Rb2MgMnCl6 (No. 166)
functional: HSE06
largest unsigned sphere-projected magnetic moment among manganese sites: 4.48 Bohr magnetons

Ba3Ag3In2 (Cmcm)
functional: r²SCAN
Ba 5d partial density of states at the Fermi level per eV per Ba atom: 0.83
Ag 4d partial density of states at the Fermi level per eV per Ag atom: 0.044
In 5s partial density of states at the Fermi level per eV per In atom: 0.042
In 5p partial density of states at the Fermi level per eV per In atom: 1.01

Rb2Pb2Ti2O7 (No. 164)
functional: r²SCAN
heat of formation: -2.41 eV per atom

Sr2Ag2Al (C2/m)
functional: r²SCAN
interband imaginary permittivity ε″ at 0.5 eV: 81
interband imaginary permittivity ε″ at 0.75 eV: 48
interband imaginary permittivity ε″ at 1 eV: 31
interband imaginary permittivity ε″ at 1.25 eV: 25
interband imaginary permittivity ε″ at 1.5 eV: 20
interband imaginary permittivity ε″ at 2 eV: 11